{"formula": "tetragonal Mo1 Ni3 Pd4", "sg": "P-4m2", "xc": "r²SCAN", "E_form [eV/atom]": 0.06}
{"formula": "tetragonal Fe1 Mn1 P2 Ta8", "sg": "P4/m", "case": "2/2 superlattice", "xc": "MACE-MPA-0 (machine-learned potential)", "V/N [A^3/atom]": 15.8}